DFT results

Task: estimate the rev-vdW-DF2 result for CrB-type zirconium monosilicide.
Answer: energy above this structure for a polymorph in space group Pnma 0.001 eV/atom